{"formula": "magnesium tantalum oxide (Mg4Ta2O9)", "sg": "#165", "case": "P-3c1 ordered phase, 17% dissimilar pairs", "xc": "MACE-MPA-0 (machine-learned potential)", "energy relative to the P-3c1 order with 50% unlike pairs [meV/atom]": 181.8}